DFT results

| crystal | space group | system | functional | computed energy band gap [eV] |
|---|---|---|---|---|
| Bi2Sb2Se3Te3 | Cm | sheet, 2 layers | HSE06@PBE | 0.63 |